According to PBEsol, a neutral O vacancy (site 2 of 2) in Ba5LaO6 [C2/m] (36-atom cell) has a DOS near EF (about ±0.4 eV) of 0.285 states/eV per atom.
According to SG4, Fe_{W} (next to 7 Ta and 7 W) in Ta₇W₅ [Cmmm] (1 in 10) has a DOS near EF (about ±0.4 eV) of 0.781 states/eV per atom.
According to LDA, neutral V_{Mn} in LaMn₂Al₂C [P4/mmm] (24-atom cell) has a DOS near EF (about ±0.4 eV) of 0.607 states/eV per atom, a spin polarisation near the Fermi level of -29.74 %, a net spin magnetic moment per cell of 8.513 μ_B and a largest single-site spin moment (m_max) of 2.318 μ_B.
According to PBEsol, MoCo₃Al₂ [P4/mmm] has a DOS near EF (about ±0.4 eV) of 0.584 states/eV per atom.
According to PBEsol, Zr substituting for Ti in AgMnTiS4 [Imma] (1 in 4) has a DOS near EF (about ±0.4 eV) of 0.469 states/eV per atom, a net spin magnetic moment per cell of 0.001 μ_B and a largest single-site spin moment (m_max) of 3.059 μ_B.
According to LDA, Sc₁₀Ga₃Sb₃ [P6̄2m] has a DOS near EF (about ±0.4 eV) of 0.837 states/eV per atom.
According to rVV10, Te_{S} (next to 2 Mo and 1 V) in ZrMo₂VS₈ [Pmm2] (1 in 16) has a DOS near EF (about ±0.4 eV) of 0.593 states/eV per atom.
At the r2SCAN level, a neutral Pt vacancy (site 1 of 3) in Sr2Pt4AlGe3 [P-4m2] (30-atom cell) shows a DOS near EF (about ±0.4 eV) of 0.470 states/eV per atom.
According to LDA, Ag₂In [P6̄2m] (remark: doubtful: the k-mesh, or the interpolation on it, may be too coarse) has a DOS near EF (about ±0.4 eV) of 0.282 states/eV per atom.
At the r2SCAN+SOC level, Al_{Pd} (4-fold site) in hexagonal Pd₂Ge [P6̄2m] (16.7% Al) shows a DOS near EF (about ±0.4 eV) of 0.404 states/eV per atom.
According to MS2, HfTa₂Ge₂ [P4/mbm] has a DOS near EF (about ±0.4 eV) of 0.338 states/eV per atom.
According to LDA, a neutral Si-on-Sn antisite in Nb4C2SiSn [P-6m2] (32-atom cell) has a DOS near EF (about ±0.4 eV) of 0.480 states/eV per atom.
At the LDA level, Ga₄Bi₃Sb [P4̄3m] shows a DOS near EF (about ±0.4 eV) of 0.103 states/eV per atom.
At the LDA level, In₆Se₃S₂ [C2/m] shows a DOS near EF (about ±0.4 eV) of 0.232 states/eV per atom.
At the r2SCAN level, C_{O} (site 2 of 2) in NaBaTa₂O₆ [C2/m] (1 in 18) shows a DOS near EF (about ±0.4 eV) of 0.124 states/eV per atom.
According to PBEsol, Cu_{Ir} (site 5 of 5) in Nb₅Ir₇ [Pmm2] (1 in 14) has a DOS near EF (about ±0.4 eV) of 0.814 states/eV per atom.
At the r2SCAN+rVV10 level, Zn_{In} in Sc₃Pd₂In₃ [P6̄2m] (1 in 9) (remark: doubtful: the average over energy may be far from the value at the Fermi level itself, and can even change the other way) shows a DOS near EF (about ±0.4 eV) of 0.556 states/eV per atom.
According to r2SCAN+SOC, Al substituting for Zn in La3ZnO6 [Cmc21] (1 in 4) has a DOS near EF (about ±0.4 eV) of 0.784 states/eV per atom.
At the HISS level, a neutral C interstitial in HfZrCTe [P63mc] (32-atom cell) shows a DOS near EF (about ±0.4 eV) of 0.229 states/eV per atom.
According to rev-vdW-DF2, La₂SbBr₂ [P3̄m1] has a DOS near EF (about ±0.4 eV) of 0.465 states/eV per atom.
At the r2SCAN level, AgAu2InSb2 [P-4m2] shows a DOS near EF (about ±0.4 eV) of 0.344 states/eV per atom.
According to PBEsol, Cd substituting for Al in Co2AlSi2 [P-3m1] (1 in 9) has a DOS near EF (about ±0.4 eV) of 0.368 states/eV per atom.
According to r2SCAN, neutral Caᵢ in CaNiGa₄ [Pmma] (24-atom cell) has a DOS near EF (about ±0.4 eV) of 0.318 states/eV per atom.
At the rVV10 level, Bi_{Pt} (site 5 of 5) in Pt₅Se₉Te [P1] (1 in 10) shows a DOS near EF (about ±0.4 eV) of 0.303 states/eV per atom.
At the r2SCAN+SOC level, neutral V_{Zr} (next to 3 C and 3 N) in Hf₂Zr₃C₂N₃ [Cm] (30-atom cell) shows a DOS near EF (about ±0.4 eV) of 0.214 states/eV per atom.
At the LDA level, VB3 [C2/m] shows a DOS near EF (about ±0.4 eV) of 0.184 states/eV per atom.
At the HSE06 level, W_{Mo} in Ti₆MoFe [I4/mmm] (1 in 4) shows a DOS near EF (about ±0.4 eV) of 0.893 states/eV per atom.
According to PBEsol, LuPd₂Si [Pnma] has a DOS near EF (about ±0.4 eV) of 0.383 states/eV per atom.
At the PBEsol level, Cr₃Ir [Pm3̄n] shows a DOS near EF (about ±0.4 eV) of 1.355 states/eV per atom.
At the LDA level, LaYNi₂Ge₄ [C2] shows a DOS near EF (about ±0.4 eV) of 0.428 states/eV per atom.
According to optB86b-vdW, neutral Ru_{Bi} in Zr₆RuBi₂ [P31m] (27-atom cell) has a DOS near EF (about ±0.4 eV) of 1.014 states/eV per atom.
At the r2SCAN+rVV10 level, UB₁₂ (uranium dodecaboride) [Fm3̄m] shows a DOS near EF (about ±0.4 eV) of 0.266 states/eV per atom.